{"formula": "antifluorite dimagnesium germanide", "xc": "vdW-DF-cx", "volume [Å³/atom]": 22.2}
{"formula": "RhPt", "sg": "R-3m", "xc": "SCAN", "density of states within about 0.2 eV of the Fermi level [states/eV per atom]": 1.532, "mean Fermi velocity [10⁵ m/s]": 4.713}
{"formula": "ScAlO3", "sg": "C2/m", "case": "-0.75% biaxial strain in the (001) plane", "xc": "vdW-DF2", "calculated band gap [eV]": 4.04}
{"formula": "ordered Sc0.5Al0.5N", "sg": "P-3m1, No. 164", "xc": "MACE-MPA-0 (machine-learned potential)", "volume [Å³/atom]": 10.0}
{"formula": "TaZrHf2Se8", "sg": "P2/m, No. 10", "case": "+1% [010] uniaxial strain", "xc": "r2SCAN+D3(BJ)", "remark": "doubtful", "density of states within about 0.4 eV of the Fermi level [states/eV per atom]": 0.246}
{"formula": "MnCd2Te3", "sg": "Cm, No. 8", "xc": "DFT (LDA)", "mean electron effective mass [m_e]": 0.13}
{"formula": "SbVSe4", "sg": "P-6m2", "xc": "PBE+D3(BJ)", "remark": "without LO-TO splitting", "highest zone-center phonon frequency [cm-1]": 308}
{"formula": "Ga2AlN3", "sg": "P3m1", "case": "+1.6% biaxial strain in the (10-10) plane, other dimensions held", "xc": "PET-MAD-S 1.6 (machine-learned potential)", "energy relative to the unstrained cell [meV/atom]": 8.059, "mean in-plane stress, positive in tension [GPa]": 7.023}